Simulation summary

A nanosheet of Cl3LiZn in C2/m, No. 12 (2-layer slab) was studied in r²SCAN+D4, where its ionization potential (IP) equals 8.2 eV. Within optPBE-vdW, a neutral W antisite on the Ti site (WTi) in MoS8Ti2W in Imm2, No. 44 (supercell size: 24 atoms) (remark: doubtful: the average over energy may be far from the value at the Fermi level itself, and can even change the other way) is found to have a D(E) averaged from about 0.4 eV below to about 0.4 eV above E_F of 0.334 states/eV per atom. Within HSE06, the (0 1 0) surface of InPRb in C2/m, No. 12 (d_slab = 8.3 Å) is found to have an ionization potential (IP) of 2.8 eV. A nanosheet of Ga2SSe in P-3m1, No. 164 (2-layer slab) was studied in PET-OMAD-S+D3(BJ) (machine-learned potential), where its cleaving energy equals 0.4 J/m². C2Mn5Pt in Immm, No. 71 was studied in PBEsol, where its calculated bandgap energy equals 0.0 eV. Within HISS+SOC, PdTeO3 in P21/m is found to have a calculated E_g (direct) of 3.426 eV and a harmonic average of the effective mass of holes over crystal directions of 1.498 m_e. Within v2-sregTM, the (10-11) surface of AlMo2 in P-3m1, No. 164 (d_slab = 6.6 Å) is found to have an electron work function of 4.0 eV. Within PBEsol, Pu-site W (WPu) in cubic Laves phase Pt2Pu (substituted fraction x = 1/8) is found to have a ΔE_sub of 4.2 eV. Within HSE06, the (0 0 1) surface of OTi3Zn2 in P4132, No. 213 (d_slab = 5.1 Å) is found to have an electron work function of 3.6 eV. A neutral Sr antisite on the Bi site (SrBi) (4-fold site) in Bi2Pd2Sr in P-1, No. 2 (supercell size: 30 atoms) was studied in r²SCAN, where its D(E) averaged from about 0.4 eV below to about 0.4 eV above E_F equals 0.442 states/eV per atom. Within r²SCAN+rVV10, the (100) surface of TaCo4Al3 in I4/mmm (4.1 Å film) is found to have an electron work function of 4.8 eV. Within r²SCAN+SOC, the (10-10) surface of Pd6Ge2Sb in P-62m (12.3 Å film) is found to have a calculated bandgap energy of 0.0 eV. Within HSE06, a (100) slab of Cu3Pd (around 7 angstroms thick, outermost copper swapped out for cadmium) is found to have a D(E) averaged from about 0.2 eV below to about 0.2 eV above E_F of 0.306 states/eV per atom. Within SG4, a neutral Ni antisite on the Hf site (NiHf) (14-fold site) in Hf6NiTe2 in P31m, No. 157 (supercell size: 27 atoms) is found to have a D(E) averaged from about 0.4 eV below to about 0.4 eV above E_F of 0.643 states/eV per atom. Within HISS, the (1 1 0) surface of CaPPt in Pmc21, No. 26 (d_slab = 7.7 Å) (remark: doubtful: it includes the strain energy of another functional's geometry) is found to have a surface formation energy of 1.4 J/m². Ga-site In (InGa) in GaIr3Sc2 in P-3m1, No. 164 (substituted fraction x = 1/6) was studied in HSE06 (remark: doubtful), where its D(E) averaged from about 0.4 eV below to about 0.4 eV above E_F equals 0.092 states/eV per atom. Au-site Pd (PdAu) (12-fold site) in Au6CaGe2 in P4/mmm, No. 123 (substituted fraction x = 1/24) was studied in r²SCAN, where its a-axis length equals 4.450 Å, its unit-cell edge length c equals 8.671 Å, its ⟨d⟩ from the doped site to its 12 NNs equals 2.954 Å and its per-atom volume change ΔV/V_0 equals -0.640 %. AsNi2O6Sc in R3, No. 146 was studied in revTPSS, where its calculated widest DOS gap near the Fermi level E_F equals 1.609 eV and its calculated energy separation between the highest filled and lowest empty states equals 1.609 eV. Within LDA, a nanosheet of PbSSeSn in Pm, No. 6 (number of layers: 1) (remark: doubtful) is found to have an ionization potential (IP) of 5.2 eV. The (010) surface of Ag6ZnGa5 in C2/m (4.4 Å film) was studied in r²SCAN, where its electron work function equals 4.5 eV. Within rVV10, a nanosheet of Ga4S2SeTe in Pm, No. 6 (2-layer slab) (remark: doubtful) is found to have an electron affinity χ of 4.2 eV. Ti-site Ta (TaTi) in NTi2Zn MAX phase (substituted fraction x = 1/16) was studied in SOGGA11 (remark: doubtful: it includes the strain energy of another functional's geometry), where its ΔE_sub equals 0.8 eV. Within HSE06, a neutral H interstitial in Ga5AlAs5Sb in Cm (36-atom cell) is found to have a calculated widest DOS gap near the Fermi level E_F of 1.033 eV and a calculated energy separation between the highest filled and lowest empty states of 0.000 eV. The neutral In self-interstitial (In_{i}) in In3La3Rh2 in P31m, No. 157 (24-atom cell, chemical potentials of the pure elements) was studied in optB86b-vdW (remark: doubtful: it includes the strain energy of another functional's geometry), where its defect formation enthalpy ΔH_f equals -0.4 eV.